Computed values

compound & space group & system & theory & volume [Å³/atom] \\
\hline
AlGaCu2O4 & P2/m & at 10 GPa & MACE-MPA-0+D3(BJ) (machine-learned potential) & 10.0 \\
W6CdPbSe6 & P-6 & - & GFN1-xTB (tight binding) & 20.9 \\